First-principles data

AgTe<sub>2</sub>O<sub>6</sub> [P-31m, no. 162] by DFT (r2SCAN) => mean atoms-in-molecules (AIM) basin volume for Ag 19.6 Å³, mean atoms-in-molecules (AIM) basin volume for Te 10.4 Å³, mean atoms-in-molecules (AIM) basin volume for O 14.6 Å³
URbO<sub>3</sub>I [P2<sub>1</sub>/m, no. 11] by r2SCAN+rVV10 => mean atoms-in-molecules (AIM) basin volume for Rb 27.0 Å³, mean atoms-in-molecules (AIM) basin volume for U 15.4 Å³, mean atoms-in-molecules (AIM) basin volume for O 16.1 Å³, mean atoms-in-molecules (AIM) basin volume for I 47.9 Å³